formation of HCO* and OH* from HCOOH* on molybdenum (321) precovered with N(CH3)2 at an areal density of 3.6 × 10¹⁴ cm⁻², 1.11 nm² cell; harmonic transition-state theory on rev-vdW-DF2 (remark: this method missed its lab check on clean surfaces' barriers; any barrier to entering the layer is left out; only an estimate, as no saddle converged); log10 of the reaction probability per collision from the gas (300 °C, if the layer doesn't block it): 0.0
reaction Ir(cod)(Cp)* → Ir(cyclo[CCH2CH2CHCHCH2CH2CH])(Cp)* + H* on Ir(211) precovered with 7.7 O per nm², 1.82 nm² cell, cod: 1,5-cyclooctadiene; harmonic transition-state theory on optB88-vdW//rev-vdW-DF2 (remark: the same calculation in rev-vdW-DF2 missed its lab check on clean surfaces' barriers; the barrier may be too high, as the path starts above the reactants' lowest state; the barrier may be too low, as DFT didn't follow the whole path; any barrier to entering the layer is left out; DFT didn't follow the whole path; may be too fast, as any rise to the separated fragments isn't counted); log10 of the reaction probability per collision from the gas (300 °C, if the layer doesn't block it): -0.1
(CH3)2NNH2(a) → N(CH3)2(a) + NH2(a) on chlorine-precovered ruthenium (0001) at 5.9 Cl nm⁻², 1.02 nm² cell; harmonic transition-state theory on r2SCAN+rVV10//rev-vdW-DF2 (remark: the same calculation in rev-vdW-DF2 missed its lab check on clean surfaces' barriers; any barrier to entering the layer is left out; may be too fast, as any rise to the separated fragments isn't counted); log10 of the reaction probability per collision from the gas (300 °C, if the layer doesn't block it): 0.0
NiCl2* dissociation to NiCl* and Cl* on the Ni/Si-terminated NiSi(111) surface at a preadsorbed I coverage of 5.2 nm⁻², 1.16 nm² cell; harmonic transition-state theory on RPBE//rev-vdW-DF2 (remark: the barrier may be too high, as the path starts above the reactants' lowest state; the saddle has no imaginary mode on a rigid slab; the layer rearranges into a higher form than its reference, and a lower one may exist; any barrier to entering the layer is left out; the saddle is mainly another motion than the bond's breaking); log10 of the reaction probability per collision from the gas (300 °C, if the layer doesn't block it): 0.0